{"compound": "NaAgPbSnCl6", "space_group": "R3", "method": "DFT-LDA", "remark": "doubtful: it includes the strain energy of another functional's geometry", "mixing energy relative to Na2PbSnCl6 and Ag2PbSnCl6 in the R3 structure [meV atom⁻¹]": 3.963}